DFT results

Calculations on a Ga atom (in C4H10Ga; bonded to 2 C, and to 4 W of the surface) of reacted GaEt3 (split into C4H10Ga (on W) and C2H5 (on W)) on bare W(110) (coverage 0.88 per nm²) with r2SCAN on r2SCAN+rVV10 geometries (remark: other products may be lower) yield an initial-state Bader charge of Ga (no core hole) of 0.49 e, a final-state partial charge on Ga from Bader analysis, including the charge of the core hole of 0.39 e and a core-hole-induced increase in the adsorbate's Bader electron count (overestimates CT) of 1.02.
Calculations on tetragonal (P42/nmc) ZrO₂ co-doped with 6.25 at.% Ca and 6.25 at.% W (cation basis) (zero stress, one Zr₂₈Ca₂W₂O₆₄ special quasirandom structure (SQS)) with HSE (remark: not checked against measurements; the tetragonal cell is distorted, and is tetragonal only on average) yield a theoretical band gap Eg (counting any defect levels) of 4.54 eV.
With RPBE-D3//r2SCAN+rVV10, we obtain for TaCl₅/fluorinated m-HfO₂(-111) (18.3 F nm⁻²) (coverage 0.76 × 10¹⁴ cm⁻², molecular state) (remark: not checked against measurements; partly dissociated, with a bond stretched by over 18%; the surface is metastable, as it has a lower form; a bond of the surface opens) an E_ads (negative for stable adsorption) of -1.05 eV.
Calculations on a surface C atom (bonded to 3 H, and to C of the adsorbate; 2.0 Å below the adsorbate-free surface's top heavy atom) beside reacted hexafluorobutadiene (turned into C5H3F6 (with CH3 from the slab, on Si)) on α-cristobalite SiO₂(101) slab terminated by 2.4 Me3SiO and 2.4 OH groups per nm² of surface (coverage 0.61 × 10¹⁴ cm⁻²) with HSE06 ΔSCF on r2SCAN+rVV10 geometries (remark: its lab check passed, but had no case like this; one of several forms of this termination; other products may be lower) yield a binding energy Eb of the carbon 1s level with respect to the vacuum level of the surface without adsorbates (calibrated to one measured line) of 289.72 eV.
Calculations on Al(C₂H₅)₂I surface species on an Al₃Ti(110) slab with aluminum termination with rev-vdW-DF2 (remark: this method missed its lab check; some starts fell apart, so it may be short-lived) yield an adsorption energy (negative values indicate binding) of -1.39 eV and a formation energy relative to Al(s), CH₄(g), HI(g) and H₂(g) of 0.44 eV.
Calculations on an O atom (neighbours In at 2.04 Å (which has 4 O), In at 2.09 Å (5 O), In at 2.14 Å (4 O)) in glassy In₂O₃ (quenched, defect-free, sample ID 3, 1 eV broadening applied, energy calibrant: measured ZnO peak) with r2SCAN with half a core hole (remark: such values missed their lab check; a learned potential made the glass) yield an O K-edge XAS peak position (5th of 5 peaks) of 544.6 eV.
With r²SCAN, we obtain for an In atom (with a share of the trapped electrons; neighbours O at 2.10, 2.12 and 2.15 Å; nearest metal Ga at 2.60 Å; 4.62 Å from the defect) at interstitial H (charge -1; as a hydroxyl; nearest metals Ga at 2.5 Å, In at 2.6 Å, In at 2.8 Å, In at 2.8 Å and In at 3.1 Å) in amorphous InGaZnO₄ with a low mass density of 5.24 g cm⁻³ (remark: a learned potential made the glass; metals trap two of the electrons, and in HSE06 such forms are almost never as stable as charge +1) a change in s-orbital occupation in the atomic sphere relative to the same atom in the defect-free structure of 0.12.
With RPBE ΔSCF on r2SCAN+rVV10 geometries, we obtain for a surface Ru atom (bonded to H, 6 Al and 4 Ru, and to C and Zn of the adsorbate; 0.2 Å above the adsorbate-free surface's top heavy atom; one of 2 alike) beside intact adsorbed ZnEt2 on bare, unpassivated (110) RuAl (coverage 1.00 × 10¹⁴ cm⁻²) (remark: its lab check passed, but had no case like this; at best metastable, as a reacted form is lower) a binding energy offset of the ruthenium 3d5/2 photoemission peak from the substrate's own peak of 0.26 eV.
With r2SCAN+rVV10, we obtain for the reaction H* + H* → H2(g) (recombinative desorption) at the two atoms of one dimer (Ge-H and Ge-H) on Ge(001)-(2×1) with no spectator adsorbates around the reaction site (2.56 nm² supercell) (remark: not checked against measurements; other bonds change too; the surface rearranged as it relaxed) an energy of reaction to the separated products of 1.23 eV, a reaction energy, final state = products on the surface before desorption of 1.17 eV and an energy required to desorb the gaseous product of 0.06 eV.
Calculations on the aqueous reaction SiF(NHSiH3)3 + H2SO4 → SiH3(NH2) + SiF(NHSiH3)2(OS(O)2(OH)) (undissociated molecules at 1 mol/L in pure water, no explicit solvent) with PBE0-D3(BJ)/SMD//B3LYP-D4 (remark: checked against only a few measurements) yield a free energy of reaction ΔGr (T = 25 °C) of -30.7 kJ mol⁻¹.
Calculations on a freestanding 1.18-nm-thick (001)-oriented thin film of tetragonal NbAs in I4₁md, no. 109 (8 atomic planes, different top and bottom terminations (top: Nb), ordered array of 8.3 H adatoms per nm² on the upper surface) with PBEsol on rescaled r2SCAN geometries (remark: functionals differ widely on its moments) yield a maximum magnetic moment per atomic site of 0.00 μ_B.
With transition-state theory on HSE06-D3(BJ)//r2SCAN+rVV10 with a CCSD(T) cluster correction, we obtain for the reaction Cl* + H* → HCl(g) (recombinative desorption) at two neighbouring rebonded atoms at a step's foot (Ge-Cl and Ge-H) on 2×1-reconstructed Si(001) with rebonded SB steps, otherwise Cl-terminated (4.73 nm² supercell) (remark: r2SCAN+rVV10 missed its lab check on barriers; a state with two lone dangling bonds may have a lower, spin-polarized form; the products lie above the transition state; the saddle may be that of another motion) a lg(k/s⁻¹) at 400 °C of -0.5, a lg(k/s⁻¹) at 600 °C of 2.9, a lg(k/s⁻¹) at 800 °C of 5.1 and a lg(k/s⁻¹) at 1000 °C of 6.5.